Computed values

We ran r2SCAN on trigonal HfCrCN (P3m1) (remark: not the ground state) and found that its density of states within about 0.2 eV of the Fermi level is 0.262 states/eV per atom, its spin polarisation near the Fermi level is -7.38 % and its largest spin moment on one atom is 2.621 μB.
We ran optB88-vdW on trigonal thallium magnesium bismuth iodide (TlMgBiI6) (P312) and found that its energy of formation is -1.23 eV/atom.